Formula & Symmetry & Method & Calculated E$_g$ (direct) [eV] \\
\hline
monoclinic LaCrSbO$_6$ & Cc & r2SCAN+U & 1.20 \\